Calculated properties

Within HSE06@PBE, rhombohedral indium monoselenide is found to have a calculated band gap of 0.85 eV. Experimentally, it has a band gap of 1.25 eV (γ, single crystal, 298 K, PL peak energy, exfoliated multilayer flake about 20 nm thick, photoluminescence).